First-principles data

crystal; space group; system; theory; remark; equilibrium Ea for W-vacancy-assisted diffusion from the ground-state site, W-rich [eV]; Q (V_W mechanism, equilibrium, C-rich, from the most stable site) [eV]
W2C; P-31m; Be impurity, rich limits from the elemental reference phases or the onset of spontaneous vacancy formation, neglecting secondary compound phases; optB86b-vdW on r2SCAN geometries; the same calculation in r2SCAN missed its lab check; 4.00; 3.92
WC; P-6m2; dissolved Ca, rich limits set by the pure elements or spontaneous vacancies, ignoring other compounds; PBEsol on r2SCAN geometries; "the same calculation in r2SCAN missed its lab check; may not be converged with the cell's size; this route is in doubt"; 9.76; 9.27